According to r2SCAN + T-matrix and Boltzmann transport, a zirconium-on-boron substitution ($\mathrm{Zr_{B}}$) in cubic BN (neutral, 1 unpaired electron, 1e20 defects/cm³) (remark: this method missed its lab check; leaves out scattering by the defect's spin or reorientation; the force constants are rough) has a mean phonon-defect scattering rate from the force-constant change alone (3 THz) of 2.3 ns⁻¹, a mean phonon-defect scattering rate from the force-constant change alone (4 THz) of 10 ns⁻¹, a mean phonon-defect scattering rate from the force-constant change alone (6 THz) of 250 ns⁻¹, a mean phonon-defect scattering rate from the force-constant change alone (8 THz) of 520 ns⁻¹, a mean phonon-defect scattering rate from the force-constant change alone (12 THz) of 200 ns⁻¹ and a mean phonon-defect scattering rate from the force-constant change alone (16 THz) of 160 ns⁻¹.
According to HSE06 (partly with r2SCAN force constants) + T-matrix and Boltzmann transport, a magnesium-on-zinc substitution ($\mathrm{Mg_{Zn}}$) in zinc-blende ZnTe (neutral, 1e20 defects/cm³) (remark: the same calculation in r2SCAN missed its lab check; the change in the bonds probably reaches beyond the atoms calculated) has a mean phonon-defect scattering rate from the force-constant change alone (0.5 THz) of 0.023 ns⁻¹, a mean phonon-defect scattering rate from the force-constant change alone (1 THz) of 0.82 ns⁻¹, a mean phonon-defect scattering rate from the force-constant change alone (1.5 THz) of 15 ns⁻¹ and a mean phonon-defect scattering rate from the force-constant change alone (2 THz) of 7.6 ns⁻¹.
According to r2SCAN + T-matrix and Boltzmann transport, a ruthenium-on-silicon substitution ($\mathrm{Ru_{Si}}$) in 4H-SiC (4H polytype, hexagonal (h) Si site, charge +1, 1 unpaired electron, no free-carrier scattering, 1e20 defects/cm³) (remark: this method missed its lab check on dopants that give free carriers; the defect's scattering is probably a little low; leaves out scattering by the defect's spin or reorientation; rough, as its electronic state depends on the k-points; sensitive to a small gap between the defect's levels) has a mean phonon-defect scattering rate from the force-constant change alone (2 THz) of 0.093 ns⁻¹, a mean phonon-defect scattering rate from the force-constant change alone (3 THz) of 0.49 ns⁻¹, a mean phonon-defect scattering rate from the force-constant change alone (4 THz) of 1.6 ns⁻¹, a mean phonon-defect scattering rate from the force-constant change alone (6 THz) of 19 ns⁻¹, a mean phonon-defect scattering rate from the force-constant change alone (8 THz) of 110 ns⁻¹ and a mean phonon-defect scattering rate from the force-constant change alone (12 THz) of 63 ns⁻¹.
At the r2SCAN + T-matrix and Boltzmann transport level, a rhenium-on-gallium substitution ($\mathrm{Re_{Ga}}$) in hexagonal GaN (charge +2, 2 unpaired electrons, no free-carrier scattering, 1e20 defects/cm³) (remark: this method missed its lab check on dopants that give free carriers; the defect's scattering is probably a little low; leaves out scattering by the defect's spin or reorientation) shows a mean phonon-defect scattering rate from the force-constant change alone (1 THz) of 0.039 ns⁻¹, a mean phonon-defect scattering rate from the force-constant change alone (1.5 THz) of 0.21 ns⁻¹, a mean phonon-defect scattering rate from the force-constant change alone (2 THz) of 0.69 ns⁻¹, a mean phonon-defect scattering rate from the force-constant change alone (3 THz) of 4.2 ns⁻¹, a mean phonon-defect scattering rate from the force-constant change alone (4 THz) of 32 ns⁻¹ and a mean phonon-defect scattering rate from the force-constant change alone (6 THz) of 39 ns⁻¹.
According to r2SCAN + T-matrix and Boltzmann transport, Pb on Ga's site in β-Ga2O3 (C2/m) (octahedral Ga site, charge +1, no free-carrier scattering, 1e20 defects/cm³) (remark: this method missed its lab check on dopants that give free carriers; the defect's scattering is probably a little low) has a mean phonon-defect scattering rate from the force-constant change alone (1.5 THz) of 0.71 ns⁻¹, a mean phonon-defect scattering rate from the force-constant change alone (2 THz) of 3.0 ns⁻¹, a mean phonon-defect scattering rate from the force-constant change alone (3 THz) of 27 ns⁻¹, a mean phonon-defect scattering rate from the force-constant change alone (4 THz) of 43 ns⁻¹ and a mean phonon-defect scattering rate from the force-constant change alone (6 THz) of 46 ns⁻¹.
At the PBEsol (partly with r2SCAN force constants) + T-matrix and Boltzmann transport level, Mg on Hf's site in monoclinic HfO2 (P21/c) (charge +1, 1 unpaired electron, no free-carrier scattering, 1e20 defects/cm³) (remark: the same calculation in r2SCAN missed its lab check on dopants that give free carriers; the defect's scattering is probably a little low; leaves out scattering by the defect's spin or reorientation; the host's anharmonic force constants fit less well than usual; rough, as a distortion around the defect is nearly unstable) shows a mean phonon-defect scattering rate from the force-constant change alone (1.5 THz) of 170 ns⁻¹, a mean phonon-defect scattering rate from the force-constant change alone (2 THz) of 130 ns⁻¹, a mean phonon-defect scattering rate from the force-constant change alone (3 THz) of 100 ns⁻¹, a mean phonon-defect scattering rate from the force-constant change alone (4 THz) of 98 ns⁻¹, a mean phonon-defect scattering rate from the force-constant change alone (6 THz) of 130 ns⁻¹ and a mean phonon-defect scattering rate from the force-constant change alone (8 THz) of 130 ns⁻¹.
According to r2SCAN + T-matrix and Boltzmann transport, an aluminum interstitial ($\mathrm{Al_{i}}$) in ZnInGaO$_4$ (R3m) (ordered model, charge +3, no free-carrier scattering, 1e20 defects/cm³) (remark: this method missed its lab check on dopants that give free carriers; the defect's scattering is probably a little low; the real, disordered material conducts heat much less well) has a mean phonon-defect scattering rate from the force-constant change alone (0.5 THz) of 0.12 ns⁻¹, a mean phonon-defect scattering rate from the force-constant change alone (1 THz) of 2.5 ns⁻¹, a mean phonon-defect scattering rate from the force-constant change alone (1.5 THz) of 70 ns⁻¹, a mean phonon-defect scattering rate from the force-constant change alone (2 THz) of 91 ns⁻¹, a mean phonon-defect scattering rate from the force-constant change alone (3 THz) of 120 ns⁻¹ and a mean phonon-defect scattering rate from the force-constant change alone (4 THz) of 140 ns⁻¹.
According to HSE06 (partly with r2SCAN force constants) + T-matrix and Boltzmann transport, V on In's site in zinc-blende InAs (F-43m) (neutral, 2 unpaired electrons, 1e20 defects/cm³) (remark: the same calculation in r2SCAN missed its lab check; leaves out scattering by the defect's spin or reorientation) has a mean phonon-defect scattering rate from the force-constant change alone (0.5 THz) of 0.037 ns⁻¹, a mean phonon-defect scattering rate from the force-constant change alone (1 THz) of 0.95 ns⁻¹, a mean phonon-defect scattering rate from the force-constant change alone (1.5 THz) of 9.2 ns⁻¹ and a mean phonon-defect scattering rate from the force-constant change alone (2 THz) of 26 ns⁻¹.